Computed values

* CsSnS₃ (space group No. 2): the Bethe-Salpeter equation for an X-ray absorption spectrum (on r2SCAN's bands) (remark: at one of S's 3 sites) Bethe–Salpeter S 1s photoabsorption cross section at the lowest-energy peak 0.49 Mb
* Ba₂HfS₄ (space group No. 139), element: S, site: S2: the Bethe-Salpeter equation for an X-ray absorption spectrum (on r2SCAN's bands) (remark: at one of S's 2 sites) Bethe–Salpeter S 1s photoabsorption cross section at the lowest-energy peak 0.21 Mb
* Li₂ZrS₃ (space group No. 12): the Bethe-Salpeter equation for an X-ray absorption spectrum (on r2SCAN's bands) (remark: at one of S's 2 sites) Bethe–Salpeter S 1s photoabsorption cross section at the lowest-energy peak 0.13 Mb
* La5O2NS4 (space group P21/m), element: S: the Bethe-Salpeter equation for an X-ray absorption spectrum (on r2SCAN's bands) (remark: at one of S's 4 sites) Bethe–Salpeter S 1s photoabsorption cross section at the lowest-energy peak 0.21 Mb